formula  system  method  remark  average first-shell distance around silicon [Å]  shortest Si nearest-neighbor distance [Å]  longest Si nearest-neighbor bond length [Å]  Si displacement from the substitutional site [Å]  magnetic moment per impurity atom [μ_B]  mean nearest-neighbour distance at the substitution site in the pristine host [Å]
hexagonal AlN (P63mc) in which Si substitutes for 1.39% of the Al (dopant concentration 6.7×10²⁰ cm⁻³)  periodic array of neutral dopants, at the undoped r2SCAN lattice, site symmetry m  r2SCAN meta-GGA  not checked against measurements; another form is close in energy, and other methods may prefer it  1.832  1.802  1.912  0.21  1  1.891